{"formula": "hydroxylated (-111) face of monoclinic-phase HfO2 bearing 2.3 terminal and 2.3 bridging OH groups per square nanometer", "case": "surface Hf atom (bonded to 7 O; 1.8 Å below the adsorbate-free surface's top heavy atom) beside reacted tBuCOOH (split into C5H9O2 (on Hf) and H (on O)), θ = 0.76 nm⁻²", "xc": "r2SCAN ΔSCF on r2SCAN+rVV10 geometries", "remark": "its lab check passed, but had no case like this; other products may be lower; less sure for a transition metal in a compound", "core-level Hf 4f7/2 binding-energy shift (relative to the substrate's own line) [eV]": 0.17, "initial-state part of the Hf 4f7/2 shift (relative to the substrate's own line) [eV]": 0.07, "final-state (screening) part of the Hf 4f7/2 shift (relative to the substrate's own line) [eV]": 0.10}